First-principles data

Crystal & System & Method & Remark & Hf-177 isotropic HFCC [MHz] & ¹⁷⁷Hf anisotropic hyperfine parameter b (A∥ = a + 2b) [MHz] \\
\hline
monoclinic HfO2 & nitrogen-nitrogen pair (N_O–N_O), charge +3, spin 1/2, on the O site with 3 Hf at a mean 2.08 Å and the O site with 3 Hf at a mean 2.08 Å, about C1 symmetry, nucleus: Hf with 5 O at 2.00 to 2.11 Å and 2 N at 2.28 to 2.33 Å, 2.28 Å from the atom with the most spin & r²SCAN on HSE06 geometries & the isotropic part lacks core polarization & -25.0 & 9.95 \\